First-principles data

| Crystal | Space group | System | Theory | Result | lab value |
|---|---|---|---|---|---|
| rhombohedral NaScS₂ | R-3m | - | PET-OMAD-S (machine-learned potential) | elastic stiffness constant C44 31.01 GPa; Hill-averaged Poisson ratio 0.230; longitudinal sound speed in the polycrystalline material 5.990 km s⁻¹; isotropic aggregate V_S 3.546 km s⁻¹; θ_D^el 433.3 K | - |
| half-Heusler NbFeBi | - | - | LDA | elastic stiffness constant C44 44.15 GPa; Hill-averaged Poisson ratio 0.336; longitudinal sound speed in the polycrystalline material 4.798 km s⁻¹; isotropic aggregate V_S 2.384 km s⁻¹; θ_D^el 305.6 K | - |
| tetragonal TiTaRu₂ | P4/mmm | - | MACE-MPA-0 (machine-learned potential) | elastic stiffness constant C44 66.96 GPa; Hill-averaged Poisson ratio 0.380; longitudinal sound speed in the polycrystalline material 5.068 km s⁻¹; isotropic aggregate V_S 2.231 km s⁻¹; θ_D^el 303.0 K | - |
| tetragonal WTiC | I-4m2 | - | PET-OMAD-S (machine-learned potential) | elastic stiffness constant C44 80.35 GPa; Hill-averaged Poisson ratio 0.311; longitudinal sound speed in the polycrystalline material 5.523 km s⁻¹; isotropic aggregate V_S 2.890 km s⁻¹; θ_D^el 414.0 K | - |
| cubic SrTl | Pm-3m | - | PBEsol | elastic stiffness constant C44 26.99 GPa; Hill-averaged Poisson ratio 0.255; longitudinal sound speed in the polycrystalline material 2.690 km s⁻¹; isotropic aggregate V_S 1.542 km s⁻¹; θ_D^el 160.1 K | - |
| chalcopyrite lithium aluminum telluride | - | - | PET-OMAD-S (machine-learned potential) | elastic stiffness constant C44 16.79 GPa; Hill-averaged Poisson ratio 0.330; longitudinal sound speed in the polycrystalline material 3.269 km s⁻¹; isotropic aggregate V_S 1.646 km s⁻¹; θ_D^el 178.0 K | - |
| hexagonal lanthanum oxysulfide | - | external pressure of 16 GPa | PET-OMAD-S (machine-learned potential) | elastic stiffness constant C44 64.16 GPa; Hill-averaged Poisson ratio 0.322; longitudinal sound speed in the polycrystalline material 5.673 km s⁻¹; isotropic aggregate V_S 2.905 km s⁻¹; θ_D^el 376.6 K | - |
| tetragonal GaAlSb₂ | P-4m2 | - | PET-OMAD-S (machine-learned potential) | elastic stiffness constant C44 36.13 GPa; Hill-averaged Poisson ratio 0.258; empirically estimated Vickers hardness 4.161 GPa; longitudinal sound speed in the polycrystalline material 4.152 km s⁻¹; isotropic aggregate V_S 2.371 km s⁻¹; θ_D^el 255.9 K | Al0.5Ga0.5Sb (alloy, F-43m): Knoop hardness 335 kgf/mm² (polycrystal) |